Relaxed structures from a DFT study of the reaction PCl3(g) → PCl2* + Cl* (dissociative adsorption) at the two atoms of one dimer (bare Ge and bare Ge) on otherwise H-covered Ge(001)-2×1

They can include metastable forms and reference structures, such as a clean host or a free molecule. Learned potentials proposed many of the starting structures, and made any amorphous part.

A slab (Cl3Ge112H46P), relaxed in r2SCAN+rVV10 with the first 64 atoms held:
162
Lattice="16.001 0 0 0 16.001 0 0 0 27.5" pbc="T T F"
H 2 0.829 6
H 6 0.829 6
H 10.001 0.829 6
H 14.001 0.829 6
H 2 3.171 6
H 6 3.171 6
H 10.001 3.171 6
H 14.001 3.171 6
H 2 4.829 6
H 6 4.829 6
H 10.001 4.829 6
H 14.001 4.829 6
H 2 7.171 6
H 6 7.171 6
H 10.001 7.171 6
H 14.001 7.171 6
H 2 8.83 6
H 6 8.83 6
H 10.001 8.83 6
H 14.001 8.83 6
H 2 11.172 6
H 6 11.172 6
H 10.001 11.172 6
H 14.001 11.172 6
H 2 12.83 6
H 6 12.83 6
H 10.001 12.83 6
H 14.001 12.83 6
H 2 15.172 6
H 6 15.172 6
H 10.001 15.172 6
H 14.001 15.172 6
Ge 2 2 7
Ge 6 2 7
Ge 10.001 2 7
Ge 14.001 2 7
Ge 2 6 7
Ge 6 6 7
Ge 10.001 6 7
Ge 14.001 6 7
Ge 2 10.001 7
Ge 6 10.001 7
Ge 10.001 10.001 7
Ge 14.001 10.001 7
Ge 2 14.001 7
Ge 6 14.001 7
Ge 10.001 14.001 7
Ge 14.001 14.001 7
Ge 0 2 8.414
Ge 4 2 8.414
Ge 8.001 2 8.414
Ge 12.001 2 8.414
Ge 0 6 8.414
Ge 4 6 8.414
Ge 8.001 6 8.414
Ge 12.001 6 8.414
Ge 0 10.001 8.414
Ge 4 10.001 8.414
Ge 8.001 10.001 8.414
Ge 12.001 10.001 8.414
Ge 0 14.001 8.414
Ge 4 14.001 8.414
Ge 8.001 14.001 8.414
Ge 12.001 14.001 8.414
Ge 4.033 0 9.823
Ge 7.972 0 9.823
Ge 12.037 0 9.82
Ge 15.973 0 9.821
Ge 4.027 4 9.821
Ge 7.971 4.002 9.825
Ge 12.033 4 9.822
Ge 15.963 4.002 9.825
Ge 4.026 8 9.822
Ge 7.972 8.001 9.82
Ge 12.037 8 9.823
Ge 15.964 8.001 9.822
Ge 4.028 12.001 9.821
Ge 7.972 11.999 9.825
Ge 12.035 12.001 9.821
Ge 15.964 11.999 9.825
Ge 10.006 0.001 11.144
Ge 1.996 3.999 11.148
Ge 1.996 8 11.149
Ge 10.002 8 11.146
Ge 1.998 12 11.149
Ge 2.002 -0.001 11.15
Ge 10.004 4.002 11.153
Ge 10.006 12.002 11.151
Ge 6.003 0 11.321
Ge 14.006 0 11.317
Ge 5.997 3.995 11.316
Ge 13.995 4.009 11.328
Ge 6 8.001 11.312
Ge 14.003 8 11.328
Ge 5.997 12.006 11.317
Ge 13.996 11.992 11.328
Ge 2.001 2 12.513
Ge 10.012 1.997 12.508
Ge 1.991 5.999 12.511
Ge 10.041 6.008 12.519
Ge 1.993 10 12.513
Ge 10.046 9.996 12.514
Ge 2.001 13.999 12.513
Ge 10.012 14.005 12.508
Ge 6.003 2 12.785
Ge 14.001 2 12.776
Ge 5.98 6.002 12.772
Ge 13.966 6.005 12.798
Ge 5.981 9.999 12.772
Ge 13.968 9.995 12.798
Ge 6.004 14.001 12.785
Ge 14.002 14.002 12.776
Ge 8.11 5.956 14.039
Ge 8.117 10.049 14.03
Ge 0.117 2 14.07
Ge 3.884 1.999 14.073
Ge 8.128 1.997 14.064
Ge 11.891 2.007 14.071
Ge 0.1 5.998 14.061
Ge 3.871 6 14.076
Ge 11.872 6.121 14.141
Ge 11.875 9.88 14.139
Ge 0.101 10.002 14.061
Ge 3.872 9.997 14.079
Ge 0.117 14 14.07
Ge 3.884 14.001 14.073
Ge 8.129 14.005 14.065
Ge 11.892 13.995 14.07
Ge 8.976 8.004 15.111
Ge 0.751 0 15.331
Ge 3.246 -0.001 15.334
Ge 8.765 0.001 15.331
Ge 11.262 0 15.328
Ge 0.745 4.004 15.329
Ge 3.241 3.998 15.333
Ge 8.798 3.985 15.326
Ge 11.292 4.035 15.305
Ge 0.725 7.999 15.319
Ge 3.214 7.997 15.331
Ge 0.745 11.996 15.33
Ge 3.242 12.001 15.334
Ge 8.801 12.016 15.323
Ge 11.295 11.966 15.304
Ge 11.469 8.002 15.789
H 0.218 -0.001 16.774
H 3.783 0 16.777
H 8.224 0 16.772
H 11.789 0.001 16.774
H 0.214 4 16.774
H 3.781 4.006 16.777
H 8.246 3.982 16.762
H 11.78 3.989 16.766
H 0.2 7.999 16.766
H 3.717 7.991 16.785
H 0.214 11.998 16.774
H 3.78 11.996 16.778
H 8.249 12.009 16.76
H 11.783 12.014 16.764
P 7.631 8.045 17.148
Cl 6.33 9.588 17.299
Cl 6.434 6.439 17.441
Cl 8.687 8.164 18.869

A slab (Cl3Ge112H46P), relaxed in r2SCAN+rVV10 with the first 64 atoms held:
162
Lattice="16.001 0 0 0 16.001 0 0 0 27.5" pbc="T T F"
H 2 0.829 6
H 6 0.829 6
H 10.001 0.829 6
H 14.001 0.829 6
H 2 3.171 6
H 6 3.171 6
H 10.001 3.171 6
H 14.001 3.171 6
H 2 4.829 6
H 6 4.829 6
H 10.001 4.829 6
H 14.001 4.829 6
H 2 7.171 6
H 6 7.171 6
H 10.001 7.171 6
H 14.001 7.171 6
H 2 8.83 6
H 6 8.83 6
H 10.001 8.83 6
H 14.001 8.83 6
H 2 11.172 6
H 6 11.172 6
H 10.001 11.172 6
H 14.001 11.172 6
H 2 12.83 6
H 6 12.83 6
H 10.001 12.83 6
H 14.001 12.83 6
H 2 15.172 6
H 6 15.172 6
H 10.001 15.172 6
H 14.001 15.172 6
Ge 2 2 7
Ge 6 2 7
Ge 10.001 2 7
Ge 14.001 2 7
Ge 2 6 7
Ge 6 6 7
Ge 10.001 6 7
Ge 14.001 6 7
Ge 2 10.001 7
Ge 6 10.001 7
Ge 10.001 10.001 7
Ge 14.001 10.001 7
Ge 2 14.001 7
Ge 6 14.001 7
Ge 10.001 14.001 7
Ge 14.001 14.001 7
Ge 0 2 8.414
Ge 4 2 8.414
Ge 8.001 2 8.414
Ge 12.001 2 8.414
Ge 0 6 8.414
Ge 4 6 8.414
Ge 8.001 6 8.414
Ge 12.001 6 8.414
Ge 0 10.001 8.414
Ge 4 10.001 8.414
Ge 8.001 10.001 8.414
Ge 12.001 10.001 8.414
Ge 0 14.001 8.414
Ge 4 14.001 8.414
Ge 8.001 14.001 8.414
Ge 12.001 14.001 8.414
Ge 4.031 0 9.822
Ge 7.971 0 9.822
Ge 12.038 0 9.817
Ge 15.971 0 9.821
Ge 4.03 4.001 9.823
Ge 7.969 4.002 9.825
Ge 12.032 4 9.82
Ge 15.966 4 9.821
Ge 4.027 8 9.824
Ge 7.973 8.001 9.823
Ge 12.032 8 9.827
Ge 15.964 8.001 9.822
Ge 4.031 12 9.823
Ge 7.97 11.999 9.825
Ge 12.034 12.001 9.82
Ge 15.967 12.001 9.822
Ge 2.001 -0.001 11.149
Ge 10.008 0.001 11.14
Ge 1.998 4 11.148
Ge 1.995 8 11.149
Ge 1.999 12 11.148
Ge 10.004 12.003 11.149
Ge 10.002 4 11.15
Ge 9.997 8.001 11.159
Ge 6 0 11.318
Ge 14.004 0 11.317
Ge 6 4.001 11.324
Ge 13.998 4.002 11.318
Ge 6.001 8.001 11.317
Ge 14.001 8.001 11.326
Ge 6 12 11.324
Ge 13.998 11.998 11.318
Ge 2 2 12.511
Ge 10.012 1.996 12.504
Ge 1.992 5.999 12.512
Ge 10.034 5.998 12.525
Ge 1.994 10.001 12.512
Ge 10.038 10.004 12.523
Ge 2 14 12.512
Ge 10.013 14.006 12.503
Ge 6 2 12.783
Ge 13.999 1.999 12.774
Ge 5.983 6.009 12.788
Ge 13.971 5.994 12.782
Ge 5.984 9.992 12.788
Ge 13.971 10.006 12.783
Ge 6 14.002 12.782
Ge 13.999 14.001 12.775
Ge 0.114 2 14.066
Ge 3.881 2 14.073
Ge 8.127 1.994 14.054
Ge 11.889 2.007 14.071
Ge 0.095 5.992 14.052
Ge 3.867 6.001 14.084
Ge 8.113 5.953 14.073
Ge 11.886 6.103 14.122
Ge 11.886 9.897 14.125
Ge 0.095 10.008 14.053
Ge 3.868 9.998 14.086
Ge 8.118 10.05 14.065
Ge 0.114 14.001 14.067
Ge 3.881 13.999 14.073
Ge 8.127 14.009 14.052
Ge 11.888 13.993 14.072
Ge 9.059 8.002 15.083
Ge 0.748 0 15.328
Ge 3.244 0 15.332
Ge 8.762 0 15.323
Ge 11.258 0 15.326
Ge 0.739 4.003 15.327
Ge 3.235 3.996 15.336
Ge 8.793 3.968 15.334
Ge 11.29 4.032 15.311
Ge 0.701 8 15.306
Ge 3.187 7.999 15.328
Ge 0.741 11.997 15.327
Ge 3.237 12.003 15.337
Ge 8.789 12.035 15.33
Ge 11.286 11.968 15.313
Ge 11.531 7.997 15.743
H 0.212 0 16.771
H 3.78 0 16.775
H 8.216 -0.001 16.762
H 11.785 0.001 16.772
H 8.22 3.935 16.761
H 0.203 4.002 16.769
H 3.771 3.999 16.779
H 11.786 3.99 16.769
H 0.174 7.999 16.752
H 3.646 7.996 16.798
H 0.204 11.997 16.769
H 3.772 12.001 16.78
H 11.78 12.013 16.772
H 8.209 12.062 16.754
P 8.252 8.06 17.322
Cl 6.248 8.203 17.574
Cl 8.757 6.442 18.423
Cl 8.977 9.61 18.396

A slab (Cl3Ge112H46P), relaxed in r2SCAN+rVV10 with the first 64 atoms held:
162
Lattice="16.001 0 0 0 16.001 0 0 0 27.5" pbc="T T F"
H 2 0.829 6
H 6 0.829 6
H 10.001 0.829 6
H 14.001 0.829 6
H 2 3.171 6
H 6 3.171 6
H 10.001 3.171 6
H 14.001 3.171 6
H 2 4.829 6
H 6 4.829 6
H 10.001 4.829 6
H 14.001 4.829 6
H 2 7.171 6
H 6 7.171 6
H 10.001 7.171 6
H 14.001 7.171 6
H 2 8.83 6
H 6 8.83 6
H 10.001 8.83 6
H 14.001 8.83 6
H 2 11.172 6
H 6 11.172 6
H 10.001 11.172 6
H 14.001 11.172 6
H 2 12.83 6
H 6 12.83 6
H 10.001 12.83 6
H 14.001 12.83 6
H 2 15.172 6
H 6 15.172 6
H 10.001 15.172 6
H 14.001 15.172 6
Ge 2 2 7
Ge 6 2 7
Ge 10.001 2 7
Ge 14.001 2 7
Ge 2 6 7
Ge 6 6 7
Ge 10.001 6 7
Ge 14.001 6 7
Ge 2 10.001 7
Ge 6 10.001 7
Ge 10.001 10.001 7
Ge 14.001 10.001 7
Ge 2 14.001 7
Ge 6 14.001 7
Ge 10.001 14.001 7
Ge 14.001 14.001 7
Ge 0 2 8.414
Ge 4 2 8.414
Ge 8.001 2 8.414
Ge 12.001 2 8.414
Ge 0 6 8.414
Ge 4 6 8.414
Ge 8.001 6 8.414
Ge 12.001 6 8.414
Ge 0 10.001 8.414
Ge 4 10.001 8.414
Ge 8.001 10.001 8.414
Ge 12.001 10.001 8.414
Ge 0 14.001 8.414
Ge 4 14.001 8.414
Ge 8.001 14.001 8.414
Ge 12.001 14.001 8.414
Ge 4.032 0 9.822
Ge 7.971 0 9.823
Ge 12.038 0 9.818
Ge 15.971 0 9.821
Ge 4.031 4.001 9.823
Ge 7.97 4.002 9.825
Ge 12.036 3.999 9.819
Ge 15.967 4.001 9.823
Ge 4.027 8.001 9.823
Ge 7.973 8 9.823
Ge 12.033 8.001 9.826
Ge 15.964 8 9.822
Ge 4.029 12 9.823
Ge 7.969 11.999 9.825
Ge 12.031 12 9.822
Ge 15.966 12.001 9.821
Ge 2.001 0.001 11.149
Ge 10.007 -0.002 11.142
Ge 1.999 4.001 11.149
Ge 10.006 3.995 11.147
Ge 1.995 8.001 11.149
Ge 1.997 12.002 11.147
Ge 9.999 8 11.156
Ge 10 11.999 11.153
Ge 6.001 0 11.319
Ge 14.004 0.001 11.317
Ge 6 4.002 11.324
Ge 13.998 4.003 11.32
Ge 6.001 8 11.317
Ge 14.001 8 11.326
Ge 5.999 12.002 11.323
Ge 13.997 11.999 11.319
Ge 2 2.002 12.513
Ge 10.013 1.995 12.505
Ge 1.995 6.001 12.513
Ge 10.046 5.994 12.515
Ge 1.99 10.003 12.51
Ge 10.031 9.999 12.528
Ge 2 14.002 12.512
Ge 10.011 14.003 12.506
Ge 6 1.999 12.783
Ge 14 2 12.776
Ge 5.985 6.01 12.788
Ge 13.973 5.996 12.786
Ge 5.983 9.993 12.786
Ge 13.971 10.006 12.782
Ge 6.001 14.001 12.785
Ge 14 14.002 12.775
Ge 8.127 5.952 14.049
Ge 0.115 2.001 14.068
Ge 3.882 2.001 14.074
Ge 8.126 1.991 14.055
Ge 11.889 2.008 14.073
Ge 0.098 5.995 14.054
Ge 3.869 6.006 14.088
Ge 11.886 6.107 14.127
Ge 11.886 9.898 14.121
Ge 0.094 10.009 14.053
Ge 3.866 10.002 14.08
Ge 8.108 10.046 14.077
Ge 0.115 14.003 14.067
Ge 3.881 14.002 14.073
Ge 8.128 14.005 14.06
Ge 11.889 13.995 14.071
Ge 9.058 7.997 15.084
Ge 0.749 0.001 15.329
Ge 3.244 0.001 15.334
Ge 8.763 -0.001 15.326
Ge 11.259 0 15.328
Ge 0.741 4.005 15.328
Ge 3.238 3.999 15.337
Ge 8.789 3.971 15.326
Ge 11.287 4.033 15.313
Ge 0.703 8.003 15.308
Ge 3.189 8.007 15.328
Ge 0.74 11.999 15.327
Ge 3.236 12.005 15.335
Ge 8.797 12.029 15.339
Ge 11.293 11.969 15.31
Ge 11.529 8.009 15.747
H 0.214 0 16.772
H 3.779 0.001 16.776
H 8.22 0 16.766
H 11.786 0 16.774
H 0.206 4.003 16.771
H 3.773 4.002 16.781
H 8.206 3.957 16.75
H 11.779 3.989 16.773
H 0.178 8.002 16.754
H 3.654 8.024 16.795
H 0.205 11.999 16.77
H 3.772 12.001 16.778
H 11.789 12.011 16.768
H 8.233 12.057 16.77
P 8.171 7.785 17.289
Cl 6.233 7.222 17.43
Cl 9.146 6.396 18.384
Cl 8.265 9.447 18.438
